Simulation summary

Within LDA on r2SCAN+rVV10 geometries, a free-standing (001) film of 6 cation layers cut from monoclinic (P21/c) HfO2 (with 2 × (O added as a peroxide) on each face per 26 Å² cell) (remark: not checked against measurements) is found to have a specific surface energy (mean of both faces, relative to the crystal and free O2 at 0 K) of 1.85 J/m², a total energy referenced to the bulk monoclinic (P21/c) crystal and isolated O2 molecules at T = 0 K of 506.9 meV per cation, an E_ads per O bound as peroxide (vs. bare film + O2, negative if favorable) of -0.115 eV and a magnitude of the vacuum-level step across the film of 0.00 eV. a freestanding (110)-oriented ZrO2 thin film 8 cation layers thick, cut from the ferroelectric orthorhombic Pca2_1 phase (ε_biaxial = +1.5%, bare slab, polar axis ∥ [001]) was studied in r2SCAN on r2SCAN+rVV10 geometries (remark: not checked against measurements), where its specific surface energy (mean of both faces, relative to the equally strained crystal) equals 1.58 J/m², its energy relative to the unstrained bulk monoclinic (P21/c) phase equals 535.2 meV per cation, its energy of the equally strained parent crystal relative to the unstrained bulk monoclinic (P21/c) phase equals 62.4 meV per cation and its magnitude of the vacuum-level step across the film equals 0.00 eV. Within one-shot HSE06 on r2SCAN+rVV10 orbitals and geometries, an unsupported (001) nanosheet comprising 6 cationic layers of m-Hf0.5Zr0.5O2 (P21/c) (alternating Hf/Zr layers, coverage of 3 H2O per 27 Å² surface cell on each side) (remark: the same calculation in r2SCAN+rVV10 missed its lab check) is found to have a specific surface energy (mean of both faces, relative to the crystal and free H2O at 0 K) of -0.23 J/m² and a ΔE_ads per H2O vs. the bare slab (exothermic if negative) of -0.981 eV.